Simulation summary

Q: What does HSE12 give for a freestanding sheet of HfSnPtS6?
A: The calculated largest Eg near the Fermi energy is 2.841 eV and the calculated electronic gap between occupied and empty levels is 2.841 eV.

Task: estimate the HISS result for Sn_Se in stannite Cu2CdGeSe4 (I-42m, No. 121) (1/16 substitution).
Answer: calculated electronic gap between occupied and empty levels 0.000 eV

Q: What does HSE06 give for ZrSe2 (Fd-3m)?
A: The mean atomic volume is 26.4 Å³/atom.

Q: What does r2SCAN give for Sn_Ta (site 2 of 3) in Ta6Mo (I4/mmm, No. 139) (1/30 substitution)?
A: The density of electronic states g(E) within roughly 0.4 eV on either side of the Fermi level is 1.003 states/eV per atom.

Q: What does HSE06 give for a Zr4CoGa(101) slab (P4/mcc, No. 124) (thickness t = 6.2 Å) (remark: doubtful: it includes the strain energy of another functional's geometry)?
A: The E_surf is 1.73 J m⁻².

Task: estimate the rVV10 result for a neutral Ag vacancy (site 2 of 2) in LiAg2BiCl6 (R3) (30-atom cell) (remark: doubtful: the moment doesn't fit the electron count, so bands are partly filled on this k-mesh).
Answer: net magnetic moment of the simulation cell (spin only) 0.693 μ_B and largest on-site spin moment 0.113 μ_B

Q: What does r2SCAN give for a CsRb4F5(100) slab (C2/m, No. 12) (thickness t = 11.6 Å)?
A: The E_surf is 0.48 J m⁻².

Q: What does TM give for H_i^0 in Mg5NiO6 (C2/m, No. 12) (36-site supercell, all Δμ = 0 relative to the elemental phases) (remark: doubtful: it includes the strain energy of another functional's geometry)?
A: The formation energy is 2.09 eV.

Q: What does MACE-MPA-0 (machine-learned potential) give for ZrTiMnRu (F-43m, No. 216)?
A: The mean atomic volume is 15.7 Å³/atom.

Q: What does r2SCAN+SOC give for Va_N^0 (next to 3 Ca and 3 Nb) in Ca4HfNb3N8 (R-3m, No. 166) (32 atoms per supercell)?
A: The density of electronic states g(E) within roughly 0.4 eV on either side of the Fermi level is 0.309 states/eV per atom.

Q: What does r2SCAN give for a Cr4Ga(101) slab (I4/m, No. 87) (thickness t = 7.9 Å)?
A: The WF is 3.72 eV.

Q: What does PBEsol give for the (110) surface of Mg4Sc3Ag (P4/mmm) (4.9 Å film)?
A: The density of electronic states g(E) within roughly 0.2 eV on either side of the Fermi level is 1.384 states/eV per atom.